First-principles data

Q: What does r²SCAN give for intermetallic La3YPd12 (P4/mmm, No. 123)?
A: The colour CIELAB (L*) is 77, the colour CIELAB (a*) is -1, the colour CIELAB (b*) is -1 and the colour CIELAB (C*) is 1.

Task: estimate the r²SCAN result for LaNi2Si (P63/mmc).
Answer: colour CIELAB (L*) 76, colour CIELAB (a*) 3, colour CIELAB (b*) 4 and colour CIELAB (C*) 5

Q: What does r²SCAN give for intermetallic YScNi2 (Fm-3m, No. 225)?
A: The colour CIELAB (L*) is 70, the colour CIELAB (a*) is 0.00, the colour CIELAB (b*) is 1 and the colour CIELAB (C*) is 1.

Q: What does r²SCAN+rVV10 give for intermetallic CaY2ScBi4 (P2/m, No. 10)?
A: The colour CIELAB (L*) is 67, the colour CIELAB (a*) is 3, the colour CIELAB (b*) is -4 and the colour CIELAB (C*) is 5.

Task: estimate the r²SCAN result for neodymium nickel silicide (NdNi9Si2) (I4_1/amd, No. 141).
Answer: colour CIELAB (L*) 85, colour CIELAB (a*) -1, colour CIELAB (b*) 4 and colour CIELAB (C*) 4

Q: What does r²SCAN+rVV10 give for calcium antimonide (CaSb) (P-62m, No. 189)?
A: The colour CIELAB (L*) is 68, the colour CIELAB (a*) is 2, the colour CIELAB (b*) is -4 and the colour CIELAB (C*) is 5.

Q: What does r²SCAN give for niobium tin telluride (Nb6SnTe) (Pm-3, No. 200)?
A: The colour CIELAB (L*) is 81, the colour CIELAB (a*) is -2, the colour CIELAB (b*) is 2 and the colour CIELAB (C*) is 3.

Task: estimate the r²SCAN result for intermetallic Ta5Nb2Ni6 (R-3m, No. 166).
Answer: colour CIELAB (L*) 79, colour CIELAB (a*) 3, colour CIELAB (b*) -1 and colour CIELAB (C*) 3

Task: estimate the r²SCAN result for Rh2CuAl4 (P4/mmm).
Answer: colour CIELAB (L*) 79, colour CIELAB (a*) 15, colour CIELAB (b*) 26 and colour CIELAB (C*) 30

Q: What does r²SCAN give for lanthanum copper germanide (LaCuGe2) (Cmcm, No. 63)?
A: The colour CIELAB (L*) is 79, the colour CIELAB (a*) is 0.00, the colour CIELAB (b*) is 5 and the colour CIELAB (C*) is 5.

Task: estimate the r²SCAN result for intermetallic Ta6MnSn2 (P-62m, No. 189).
Answer: colour CIELAB (L*) 78, colour CIELAB (a*) 1, colour CIELAB (b*) 2 and colour CIELAB (C*) 3

Task: estimate the r²SCAN result for La2Pd3AuAs4 (P-4m2).
Answer: colour CIELAB (L*) 74, colour CIELAB (a*) -1, colour CIELAB (b*) -1 and colour CIELAB (C*) 2

Task: estimate the r²SCAN result for rubidium mercury oxide (Rb4Hg2O) (C2/m, No. 12).
Answer: colour CIELAB (L*) 54, colour CIELAB (a*) 1, colour CIELAB (b*) 9 and colour CIELAB (C*) 9

Q: What does r²SCAN give for intermetallic VNiPt (Pmmn, No. 59)?
A: The colour CIELAB (L*) is 83, the colour CIELAB (a*) is 0.00, the colour CIELAB (b*) is -5 and the colour CIELAB (C*) is 5.

Q: What does r²SCAN give for Ti2MoFe (P4/mmm)?
A: The colour CIELAB (L*) is 78, the colour CIELAB (a*) is 0.00, the colour CIELAB (b*) is 1 and the colour CIELAB (C*) is 1.

Q: What does r²SCAN give for intermetallic Lu3NiGa5 (P-62m, No. 189)?
A: The colour CIELAB (L*) is 79, the colour CIELAB (a*) is 3, the colour CIELAB (b*) is 4 and the colour CIELAB (C*) is 5.

Task: estimate the r²SCAN+rVV10 result for AgBaTe2S4 (I-42m, No. 121).
Answer: colour CIELAB (L*) 70, colour CIELAB (a*) 3, colour CIELAB (b*) 7 and colour CIELAB (C*) 7

Task: estimate the r²SCAN result for SrMgAu2Zn2 (P-3m1).
Answer: colour CIELAB (L*) 84, colour CIELAB (a*) -5, colour CIELAB (b*) 19 and colour CIELAB (C*) 20

Task: estimate the r²SCAN result for intermetallic La2ScZn3 (P6_3/mmc, No. 194).
Answer: colour CIELAB (L*) 85, colour CIELAB (a*) -1, colour CIELAB (b*) 0.00 and colour CIELAB (C*) 1

Task: estimate the r²SCAN+rVV10 result for intermetallic MgIn4Bi2 (Cmmm, No. 65).
Answer: colour CIELAB (L*) 88, colour CIELAB (a*) 0.00, colour CIELAB (b*) 5 and colour CIELAB (C*) 5

Task: estimate the r²SCAN result for intermetallic YAu3Ga3 (P2_1/m, No. 11).
Answer: colour CIELAB (L*) 81, colour CIELAB (a*) 1, colour CIELAB (b*) 1 and colour CIELAB (C*) 2

Task: estimate the r²SCAN result for yttrium rhodium silicide (Y2Rh6Si) (Fm-3m, No. 225).
Answer: colour CIELAB (L*) 82, colour CIELAB (a*) -3, colour CIELAB (b*) 4 and colour CIELAB (C*) 5

Task: estimate the r²SCAN result for intermetallic Zr2Rh3Au (P-3m1, No. 164).
Answer: colour CIELAB (L*) 79, colour CIELAB (a*) -1, colour CIELAB (b*) 5 and colour CIELAB (C*) 5

Q: What does r²SCAN give for intermetallic BaPtZnSn2 (P4/nmm, No. 129)?
A: The colour CIELAB (L*) is 75, the colour CIELAB (a*) is 3, the colour CIELAB (b*) is 3 and the colour CIELAB (C*) is 4.